Simulation summary

α-cristobalite SiO2(101) with 4.9 single silanols per nm², band of the O-H stretch of weakly hydrogen-bonded OH bonded to Si (one mode per cell) at the reacting site after the step Y-O-H* + HfCl4 → Y-O-HfCl3* + HCl (earlier: YCp3 binds at O-H and loses Cp as CpH, then H2O replaces the grafted group's Cp with OH, releasing CpH (twice)), 1.6 nm² cell
functional: DFT-PBEsol
remark: such values missed their lab check in r2SCAN+rVV10; another conformer than in r2SCAN+rVV10; one OH had gained or lost an atom beforehand, which the equation doesn't show; the product may have lower forms
harmonic wavenumber: 3559 cm-1